| Crystal | Case | Functional | Remark | ²⁷Al CQ [MHz] |
|---|---|---|---|---|
| aluminum nitride AlN | substitutional Fe on the Al site, charge +1, spin 2, about C3v symmetry, nucleus: Al with 4 N at 1.87 to 1.90 Å, 3.14 Å from the atom with the most spin, mean of 6 alike | r2SCAN on HSE06 geometries | the sign means little, as η is near 1 | -2.53 |